{"compound": "Mg3ScAlSiO8", "space_group": "No. 8", "method": "SCAN+rVV10", "remark": "doubtful: it includes the strain energy of another functional's geometry", "ΔE_mix vs. Cm Mg3Sc2SiO8 and Cm Mg3Al2SiO8 [meV per atom]": 25.93}